When rhombohedral Sr2Pt6BP in R-3m, No. 166 is calculated with r²SCAN, the bulk modulus is 142 GPa.
When rhombohedral YNiAl4Ge2 in R-3m, No. 166 is calculated with r²SCAN, the electrons per atom (filled shells, Ge 4s) is 1.3, the band centre from the Fermi level (filled shells, Ge 4s) is -8.88 eV, the electrons per atom (filled shells, Ge 4p) is 3.2 and the band centre from the Fermi level (filled shells, Ge 4p) is -2.85 eV.
When tetragonal Fe2RhPd9 in P4/mmm, No. 123 is calculated with r²SCAN, the site moments (Fe) is 3.57 μB and the site moments (Rh) is 1.04 μB.
We ran r²SCAN+U on EuCuO2 in R-3m and found that its site moments (Eu) is 6.02 μB, its site moments (Cu) is -0.05 μB and its site moments (O) is -0.08 μB.
We ran r²SCAN on the 193Ir Mössbauer effect in hexagonal Mg3IrIn3Ge2 in P-62m, No. 189 and found that its isomer shift against Ir metal (Ir) is -0.07 mm/s.
When trigonal CsKNpCl6 in P-31c, No. 163 is calculated with r²SCAN+U, the other spins edge below the valence band top is 0.49 eV and the other spins edge above the conduction band bottom is 0.66 eV.
We ran r²SCAN on MgVPd14 in P4/mmm and found that its electrons per atom (filled shells, V 3d) is 3.6, its band centre from the Fermi level (filled shells, V 3d) is -2.05 eV, its electrons per atom (filled shells, Pd 4d) is 9.3 and its band centre from the Fermi level (filled shells, Pd 4d) is -2.65 eV.
We ran r²SCAN on cubic Pb4P6N12S in I-43m, No. 217 and found that its mean Bader charge (Pb) is 1.28 e, its mean Bader charge (P) is 3.67 e, its mean Bader charge (N) is -2.17 e and its mean Bader charge (S) is -1.08 e.
When orthorhombic aluminium thiophosphate in I222, No. 23 is calculated with r²SCAN+rVV10, the mean Bader charge (Al) is 2.36 e, the mean Bader charge (P) is 1.48 e and the mean Bader charge (S) is -0.96 e.
We ran r²SCAN on Y4AuPSe2 in P2/m and found that its elastic constant (C44) is 50.5 GPa, its elastic constant (C55) is 50.0 GPa, its elastic constant (C66) is 40.4 GPa, its elastic constant (C15) is -17.1 GPa, its elastic constant (C25) is 19.8 GPa and its elastic constant (C35) is 0.9 GPa.
When monoclinic Cs2PaI2Br4 in C2/m, No. 12 is calculated with r²SCAN+rVV10, the electrons per atom (filled shells, Cs 5p) is 6.0, the band centre from the valence band top (filled shells, Cs 5p) is -8.80 eV, the electrons per atom (filled shells, Pa 6d) is 2.3, the electrons per atom (filled shells, Pa 5f) is 1.8, the band centre from the valence band top (filled shells, Pa 5f) is -1.21 eV and the electrons per atom (filled shells, I 5p) is 5.4.
We ran r²SCAN+rVV10 on trigonal MgScInI6 in P312, No. 149 and found that its electron mass (in the ab plane) is 3.1 m_e and its electron mass (along c) is 2.6 m_e.
When trigonal YbAs2O6 in P-31m, No. 162 is calculated with r²SCAN, the net magnetic moment is 0.00 μB/atom.
When monoclinic C9H14ClNO6 in C2/c, No. 15 is calculated with r²SCAN+rVV10, the quadrupole coupling size (Cl) is 7.33 MHz and the highest NQR line (Cl) is 3.93 MHz.
We ran r²SCAN+rVV10 on orthorhombic rubidium germanium triiodide in Pnma, No. 62 and found that its nearest neighbours (Ge–I) is 2.83 Å and its nearest neighbours (Rb–I) is 3.70 Å.
We ran r²SCAN on triclinic TlCu2(SeO3)2 in P-1, No. 2 and found that its magnetisation is 0.059 T and its spin polarisation at Fermi level is -100 %.